Computed values

CdVO3 (Pnma), neutral Va_{O} defect (1-fold site), pure-element reservoirs, 40-atom supercell by DFT (r2SCAN) -> formation energy 4.9 eV
Ag2CdSiSe2Te2 (C2), Bi_{Si} defect, 1 out of 4 by PBEsol+D3(BJ) -> calculated widest gap near the Fermi level 0.353 eV, calculated gap between filled and empty levels 0.000 eV
InGa4N4Sb (Imm2) by PET-OMat-S (machine-learned potential) -> shear modulus (Hill average) 63.90 GPa, Young's modulus (Hill average) 159.6 GPa, highest zone-centre vibration of the computed cell 617.0 cm⁻¹, Poisson's ratio (Hill average) 0.248, longitudinal speed of sound in a polycrystal 5.523 km/s, transverse speed of sound in a polycrystal 3.195 km/s
Ca3Mg4Sc(1 1 0) surface (P4/mmm), film thickness 13.4 Å by MS-B86bl -> density of states within about 0.2 eV of the Fermi level 0.897 states/eV per atom
YScN2 (C2), neutral Sc vacancy (site 3 of 3), 36-atom cell by hybrid DFT (HSE06) (remark: doubtful: the moment doesn't fit the electron count, so bands are partly filled on this k-mesh) -> calculated widest gap near the Fermi level 0.797 eV, calculated gap between filled and empty levels 0.000 eV, net spin moment of the cell 2.25 μB, largest spin moment on one atom 0.530 μB
CaGa2Al2(1 0 0) surface (P4/nmm), film thickness 8.6 Å by hybrid DFT (HSE06) -> density of states within about 0.2 eV of the Fermi level 0.288 states/eV per atom
AlBNP (Pmc21), O_{N} defect, 1 out of 8 by MACE-MPA-0+D3(BJ) (machine-learned potential) -> substitution energy -2.2 eV
CaGe2O5 (P-1), Mg substituting for Ca, 1 in 4 by hybrid DFT (HSE06) -> lattice constant a 5.345 Å, lattice constant b 5.537 Å, lattice constant c 6.897 Å, mean distance from the doped site to its 8 nearest neighbours 2.440 Å, change in volume per atom -2.280 %
TaMoN (P4/nmm), Mn_{Ta} defect, 1 out of 8 by DFT (PBEsol) -> substitution energy 2.3 eV
Ni7Si (Fm-3m), neutral C interstitial, 32-atom cell, Ni-rich by SevenNet-l3i5 (machine-learned potential) -> formation energy 1.0 eV
ordered Cs0.5Na0.5PbBr3 (R3), neutral Vac_{Pb} defect (site 2 of 2), pure-element reservoirs, 40-atom supercell by DFT (LDA) (remark: doubtful: it includes the strain energy of another functional's geometry) -> formation energy 3.8 eV
γ-titanium aluminide, Mo_{Ti} defect, 1 out of 16 by r2SCAN+rVV10 -> density of states within about 0.4 eV of the Fermi level 0.762 states/eV per atom